HSE06 gives the V_O–N_O center in InGaZnO4 (P2/m, #10) (cation-ordered cell, pair of O sites: 2 Ga + 2 Zn neighbours, average bond length 1.99 Å, and 2 Ga + 2 Zn neighbours, average bond length 2.03 Å, M = 1 μB at charge 0, M = 0 μB at charge -1) (remark: one charge is never the lowest (negative U); such energies were too low in their lab check) a vertical photoionization energy (electron release from charge -1) of 1.33 eV and a vertical emission energy if radiative (hole capture at charge -1) of 1.69 eV.
r2SCAN gives O vacancy (V_O) in an MIM stack of monoclinic ZrO2(010) with TiN(001) electrodes, 5.5 more O atoms/nm² (in the m-ZrO2 dielectric, 9.7 Å from the terminating plane of the electrode at interface 1, first shell of 4 Zr, density per area 9.2×10¹³ cm⁻²) (remark: one site in one model) a charge state at the electrode's Fermi level of 1 e, a number of Bader electrons that the electrode gains from the defect of 0.36 and a shortest distance across the vacancy, Zr-Zr of 3.59 Å.
r2SCAN+rVV10 predicts that Ir adatom on free-standing 1H-phase MoS2 monolayer under 2% biaxial tension with a top-face and a bottom-face S vacancy placed as close as possible (at the transition state for crossing the sheet) has a distance from the sheet's mid-plane of 0.01 Å, a Bader charge of Ir of -0.73 e, a Hirshfeld moment of Ir of 0.08 μB, a net spin moment of 1 μB, a shortest Ir-Mo distance of 2.29 Å and a deformation energy of the sheet of 2.85 eV.
ωB97M-V/C-PCM//B3LYP-D4 predicts that the reaction of OH⁻ with GeH(GeH3)2-H (a germanium cluster model) in water that breaks the Ge–H bond (no further explicit waters, etchant at 1 mol/L, direct path with no adduct) (remark: this method missed its lab check; with so few waters the separated reactants lie too high, so the etchant seems too reactive) has a Gibbs energy of the reactant complex relative to the separated reactants (25 °C) of 16.1 kJ/mol, a Gibbs energy of the intermediate relative to the separated reactants (with the bond broken and a new group on the center, 25 °C) of 36.0 kJ/mol, a Gibbs energy of the second transition state relative to the separated reactants (H transfer, 25 °C) of 40.5 kJ/mol and a Gibbs energy of the product complex relative to the separated reactants (25 °C) of -3.8 kJ/mol.